short-circuited ZrB$_2$/wz-Ga$_{0.67}$Sc$_{0.33}$N/ZrB$_2$ heterostructure (Zr-terminated electrodes, all layers (0001)-oriented), 8 cation planes thick, ordered alloy with zigzag chains of the rarer cation, AlB2-type ZrB2 strained to fit the film, single domain, at the interface that the polarization points away from | r2SCAN+rVV10 (remark: not checked against measurements; an interface reacted) | interfacial Sc–Zr contact density (Sc in the film, Zr in the electrode) 10.6 per nm² | minimum d(Sc–Zr) across the interface (film Sc, electrode Zr) 3.10 angstrom | average Sc(film)–Zr(electrode) contact distance 3.11 angstrom